| Compound | Space group | Method | Electronic DOS in a window of about ±0.4 eV centered on the Fermi energy [states/eV per atom] |
|---|---|---|---|
| NbWSe4 | P-6m2 | GGA-PBE | 0.396 |
| HfTiGe2 | Amm2, No. 38 | optB86b-vdW | 0.528 |